DFT results

Within HISS, a neutral Ir antisite on the Mn site in TaMnIrRh [#119] (32-atom host supercell) is found to have a density of states within about 0.4 eV of the Fermi level of 0.344 states/eV per atom, a spin polarisation near the Fermi level of -2.30 %, a net spin moment of the cell of 4.984 μB and a largest spin moment on one atom of 4.311 μB.
Sn substituting for Sb (site 1 of 2) in Ca8Sb5Te [I-4] (1 in 10) was studied in LAK (remark: doubtful: the average over energy may be far from the value at the Fermi level itself, and can even change the other way), where its density of states within about 0.4 eV of the Fermi level equals 0.343 states/eV per atom.
CsHg2TlTe2Se2 [#5] was studied in PET-MAD-S 1.6+D3(BJ) (machine-learned potential), where its volume equals 37.6 Å³ per atom.
a CsLiTlBi(11-20) slab [#160] (9.8 Å thick film) was studied in BEEF-vdW (remark: doubtful: it includes the strain energy of another functional's geometry), where its surface energy equals 0.29 J/m².
A thin (10-10)-oriented layer of Ta2Fe3Co (slab thickness of about 12 Å, indexed in the ordered cell, Fe atoms nearest the surface replaced with Mn) was studied in vdW-DF2, where its net magnetic moment equals 0.58 μB per atom.
Within r2SCAN+D3(BJ), a neutral Se vacancy (site 1 of 3) in InGaSeTe [P3m1] (36-atom cell, from the pure elements) is found to have a formation energy of 2.74 eV.
A neutral Ba vacancy in BaIn2O4 [Fd-3m] (28-atom cell, from the pure elements) was studied in MACE-MPA-0 (machine-learned potential), where its formation energy equals 7.07 eV.
Within r2SCAN+D3(BJ), a sheet of W3Mo2S6Se4 [Cm] (1 layer) is found to have a calculated smallest direct gap of 1.771 eV.
Within DFT-PBEsol, a Cs2Cd2SnTe4(010) slab [#12] (4.6 Å thick film) is found to have an ionization potential of 4.15 eV.
Within DFT-PBEsol, the (100) surface of WFePt2 [I4/mmm] (3.8 Å film) is found to have a work function of 5.16 eV.
Within DFT-HSE06, a HgZnSe2(010) slab [#8] (8.3 Å thick film) is found to have a calculated smallest direct gap of 1.872 eV.
Within DFT-r2SCAN, the (100) surface of Sc5Fe [C2/m] (15.3 Å film) is found to have a density of states within about 0.2 eV of the Fermi level of 1.120 states/eV per atom.
an In3AlP4(11-20) slab [#166] (7.6 Å thick film) was studied in MS-PBEl, where its density of states within about 0.2 eV of the Fermi level equals 0.383 states/eV per atom.
an YS2(001) slab [#14] (7.7 Å thick film) was studied in DFT-PBEsol, where its electron affinity equals 4.29 eV.
Within DFT-PBEsol, Sr substituting for Ca in CaMg2Au2 [I4/mmm] (1 in 5) is found to have a density of states within about 0.4 eV of the Fermi level of 0.446 states/eV per atom.
A C atom occupying a P lattice site (site 3 of 4) in Ga2AlP2As [#156] (1-in-12 replacement) was studied in DFT-r2SCAN, where its lattice constant a equals 3.877 Å, its lattice constant c equals 18.98 Å, its mean distance from the doped site to its 4 nearest neighbours equals 2.044 Å and its change in volume per atom equals -2.483 %.